{"compound": "Al2W3O12", "space_group": "Pbcn", "method": "r2SCAN0", "calculated band-gap energy [eV]": 7.4}
{"compound": "Cs2 Sb1", "space_group": "#62", "method": "SCAN", "formation energy from the elements [eV/atom]": -0.5}